Calculated properties

1. Zn diffusion along the (11-22)[1-100] symmetric tilt grain boundary in hcp Ru: PBEsol (remark: the same calculation in r2SCAN missed its lab check) Zn_Ru–V_Ru pair migration barrier along [1-100] 1.97 eV, Zn_Ru–V_Ru pair migration barrier along [11-2-3] 1.45 eV